Computed values

rhombohedral potassium niobate (R3m), -0.75% axial strain in the [1-100] direction by HSE06 hybrid DFT → theoretical VBM–CBM gap 3.4 eV